{"formula": "cinnabar (HgS)", "sg": "P3_221", "xc": "rev-vdW-DF2", "hole mass (harmonic mean over directions) [m_e]": 1.156}
{"formula": "C5H8N4O4", "sg": "Cc", "xc": "optB88-vdW", "hole mass (harmonic mean over directions) [m_e]": 3.537}